Formula; Space group; System; Theory; Result; experimental value
LiMg2Ag2; Cmcm; -; G0W0@r2SCAN; "lifetime of electrons at 2 eV by G0W0 9.3 fs; inelastic mean free path of electrons at 2 eV by G0W0 7.9 nm; inelastic mean free path of electrons at 5 eV by G0W0 2.05 nm; lifetime of holes at 2 eV by G0W0 5.5 fs; inelastic mean free path of holes at 2 eV by G0W0 5.2 nm"; -
AuAlSe2; I-42d; -; r2SCAN+rVV10; "density 6.63 g/cm³; energy above competing phases 114 meV/atom; cohesive energy 3.77 eV/atom"; -
orthorhombic Ti5ON4; Immm; wavelength: 633, thickness: 10; DFT-r2SCAN; "yellowness b* 17; chroma C* 17; share of sunlight that a flat surface absorbs 20 %; transmittance of daylight through a film 10 nm thick 57 %; width of the hyperbolic range of photon energy 0.00 eV; contrast of the reflectance between polarisations at 633 nm 0 points"; -
monoclinic copper magnesium indium sulfide Cu2MgIn2S5; C2; -; DFT-HSE06; formation energy -0.8 eV per atom; -
L21 Rh2MnSn; -; -; DFT-r2SCAN; "density 10.29 g/cm³; energy above competing phases -82 meV/atom; cohesive energy 4.92 eV/atom; states at Fermi level 0.28 per eV per atom"; -
matlockite-type strontium fluorobromide; P4/nmm; -; DFT-r2SCAN; "shear modulus 23 GPa; Young's modulus 58 GPa"; -
monoclinic gallium vanadium oxide Ga2V3O8; C2/c; -; r2SCAN+U; "density 4.98 g/cm³; energy above competing phases 27 meV/atom"; -
(010)-oriented orthorhombic manganese cobalt boride Mn2CoB2 surface; Cmmm; -; DFT-r2SCAN; surface energy 2.8 J/m²; -
(11-20)-oriented hexagonal niobium disilicide surface; -; -; DFT-r2SCAN; surface energy 2.2 J/m²; -
hexagonal intermetallic LuCo3Be2; P6/mmm; -; r2SCAN, for the best-conducting or the mean polarisation; energy of the lowest plasmon for the best-conducting or the mean polarisation 7.50 eV; -
tetragonal calcium nickel germanide CaNi2Ge2; I4/mmm; -; r2SCAN+rVV10; net magnetic moment 0.0 μB per atom; -
tetragonal intermetallic Ga2SnBi2; I4/mmm; -; r2SCAN+rVV10; "density 8.72 g/cm³; energy above competing phases 176 meV/atom; cohesive energy 2.75 eV/atom; states at Fermi level 0.44 per eV per atom"; -
tetragonal Ga4SnSb2Te; I-4; -; r2SCAN+rVV10; volume 29 Å³ per atom; -
monoclinic K2AsS3; C2/m; -; a model fitted to full electron-phonon transport (PBEsol, on bands fitted to HSE06's); best power factor with electrons, as a mean over directions, by a model fitted to full matrix elements 1.2 μW/(cm K²); -
monoclinic La4Sb3S; P2/c; -; r2SCAN+rVV10; bulk modulus 62 GPa; -
dolomite calcium magnesium carbonate; R-3; -; DD-r2SCANH; excess of the least direct gap over the band gap by DD-r2SCANH 0.51 eV; -
(201)-oriented tetragonal intermetallic Pr2Pt2In surface; P4/mbm; -; DFT-r2SCAN; work function 3.4 eV; -
MgSnAsP; I212121; -; DFT-HSE06; volume 26 Å³ per atom; -
Rh3ZnAl2; P4/mmm; (102) surface; DFT-r2SCAN; surface energy 2.4 J/m²; -
tetragonal Mg2SnSiP4; I-4; -; r2SCAN+rVV10; formation energy -0.5 eV per atom; -
PrGa3(BO3)4; R32; -; DFT-r2SCAN; "density 4.93 g/cm³; energy above competing phases 7 meV/atom"; -
monoclinic Li5VSi2O8; P21; -; r2SCAN+U; calculated least direct gap 2.19 eV; -
D019 Fe3Sn; P63/mmc; -; DFT-r2SCAN; bulk modulus 117 GPa; -
orthorhombic calcium tungsten boride CaW2B6; Immm; -; DFT-PBEsol; calculated band gap 0.0 eV; -
(11-20)-oriented rhombohedral Sb4Te3Se3 surface; R3m; -; r2SCAN+D4; surface energy 0.5 J/m²; -
orthorhombic potassium yttrium copper sulfide KY2CuS4; Cmcm; -; DFT-r2SCAN; "density 3.73 g/cm³; energy above competing phases -23 meV/atom; cohesive energy 5.03 eV/atom"; -
orthorhombic CdGaON; Pca21; -; DFT-r2SCAN; lattice thermal conductivity in its best direction at 300 K by the Boltzmann equation in r2SCAN 16.80 W/(m K); -
tetragonal copper mercury aluminum telluride CuHg2AlTe4; I-4; temperature: 900, bands: hse06, carriers: holes, doping: 19; r2SCAN's bands fitted to HSE06's (with spin-orbit coupling); band gap of the bands used, in HSE06 with spin-orbit coupling 0.80 eV; -
orthorhombic yttrium orthoaluminate; Pnma; -; Boltzmann equation in the hybrid HSE06; "share of the lattice thermal conductivity that is tunnelling between modes at 300 K by the Boltzmann equation in HSE06 5.56 %; ratio of the best direction's lattice thermal conductivity to the worst's at 300 K by the Boltzmann equation in HSE06 1.24; lattice thermal conductivity in its worst direction at 300 K by the Boltzmann equation in HSE06 9.56 W/(m K); mean width of the phonons, as a share of their frequency, in HSE06 at 300 K 1.6 %; mean lattice thermal conductivity in HSE06 at 300 K 10.95 W/(m K)"; thermal conductivity 11 W/(m K) (orthorhombic, single crystal, 300 K, undoped)
triclinic tin vanadium oxide SnV6O12; P-1; -; r2SCAN+U; net magnetic moment 0.0 μB per atom; -
DyCl3; Cmcm; -; r2SCAN+rVV10; "shear modulus 19 GPa; Young's modulus 47 GPa"; -
CrCoSi2; P21; -; DFT-r2SCAN; formation energy -0.3 eV per atom; -